Computed values

r²SCAN+rVV10 run on Rb2CoO3 [C2/m] finished: energy above competing phases = 29 meV/atom
DFT-r2SCAN run on Mn5P2Se2 [Pccm] finished: energy above competing phases = 27 meV/atom
r²SCAN+rVV10 run on Cs2Ag2CrS4 [Ibam] finished: energy above competing phases = 20 meV/atom
r²SCAN+rVV10 run on Ra5O(O2)F6 [Cm] finished: energy above competing phases = 28 meV/atom
DFT-PBE run on La2Al2I [P63/mmc] finished: energy above competing phases = -35 meV/atom, cohesive energy = 4.13 eV/atom, states at Fermi level = 0.41 per eV per atom
DFT-r2SCAN run on Be3AlC2 [P63/mmc] finished: energy above competing phases = 31 meV/atom
r²SCAN+rVV10 run on CsBeVO4 [P-3m1] finished: energy above competing phases = 17 meV/atom
r²SCAN+U run on NiMn2(BO3)2 [P21212] finished: energy above competing phases = 28 meV/atom